Computed values

With r²SCAN, we obtain for ordered Ga0.3Al0.7 (space group C2/m, no. 12) a ρλ along the worst axis of 6.51 ×10⁻¹⁶ Ω m². Calculations on Tl3Bi2CrSe6 (space group C2/m, no. 12) with r2SCAN+rVV10 yield a m*_h (7° off [10−1]) of 0.50 m₀, a m*_h (14° off [101]) of 0.59 m₀ and a m_h* (∥ b) of 0.68 m₀. With r²SCAN, we obtain for CaVTeO6 (space group P-31c, no. 163) a B/G of 2.26, a v_l of 6.21 km/s, a v_t of 3.27 km/s, an average speed of sound of 3.66 km/s, a Debye temperature T_D of 467 K and a κ_min of 1.3 W/m-K. With r²SCAN, we obtain for RuCuZn6 (space group Cmmm, no. 65) an Im ε_inter at ħω = 0.5 eV of 64, an Im ε_inter at ħω = 0.75 eV of 51, an Im ε_inter at ħω = 1 eV of 38, an Im ε_inter at ħω = 1.25 eV of 25, an Im ε_inter at ħω = 1.5 eV of 21 and an Im ε_inter at ħω = 2 eV of 16. With r²SCAN, we obtain for PaRuPt2 (space group P4/mmm, no. 123) a Bader partial charge averaged over Pa sites of 1.74 e, a Bader partial charge averaged over Ru sites of -0.27 e and a Bader partial charge averaged over Pt sites of -0.74 e. Calculations on Fe2Ni (space group Cmcm, no. 63) with r²SCAN yield a net spin moment of 2.2 μB per atom. With r2SCAN shifted to the HSE06 gap, we obtain for ThAgPO (space group P4/nmm, no. 129) a n_o(589 nm) of 3.89 and a refractive index n in the crystallographic c direction at λ = 589 nm of 4.08. With r²SCAN, we obtain for MnAlSi (space group Pnma, no. 62) a band gap E_g neglecting spin-orbit coupling (r2SCAN) of 0.82 eV. Calculations on RbNaMgP2O7 (space group Pna21, no. 33) with r²SCAN yield an E_hull of 0.0 meV per atom, a cohesive energy per atom of 5.13 eV per atom and a calculated density of 2.83 g/cm3. With r²SCAN, we obtain for PtBe (space group Pm-3m, no. 221) a reflectivity at 450 nm of 46 %, a reflectivity at 550 nm of 51 %, a reflectivity at 633 nm of 54 % and a reflectivity at 650 nm of 55 %. Calculations on Mn3TeO8 (space group P1, no. 1) with HSE06 yield a largest magnitude of the magnetisation integrated over one Mn-centred atomic sphere of 3.31 μB. With r2SCAN+rVV10, we obtain for Rb3PtP2 (space group C2/c) a formation energy from the elements of -0.5 eV per atom. With r²SCAN, we obtain for Ti4Ni2Zn5 (space group P2/m, no. 10) a μ_0M_s of 0.011 T and a spin polarization at E_F of -10 %. Calculations on C7H5FN2S (space group P21/c, no. 14) with r2SCAN+rVV10 yield a S-site V_zz of 17.7 ×10²¹ V/m², an asymmetry parameter η of the S EFG tensor of 0.98, a magnitude of the S quadrupole coupling constant of 29.7 MHz, a highest pure quadrupole resonance frequency of sulfur of 17.1 MHz, a F-site V_zz of 27.6 ×10²¹ V/m² and an asymmetry parameter η of the F EFG tensor of 0.15. Calculations on TiV2Mo5 (space group I4/mmm, no. 139) with r²SCAN yield a formation energy from the elements of -0.1 eV per atom. Calculations on C14H9ClN4O2 (space group P21, no. 4) with r2SCAN+rVV10 yield a m_h* (∥ b) of 2.1 m₀ and a hole effective mass along a of 3.6 m₀.